Computed values

RPBE on r2SCAN geometries predicts that vacancy-mediated Y diffusion in TiC (No. 225) (Ti-site substitutional–vacancy pair, vacancy also on the Ti site) (remark: the same calculation in r2SCAN missed its lab check; an upper bound; a lower path may be missing) has an activation energy of diffusion at a fixed vacancy concentration of 4.26 eV.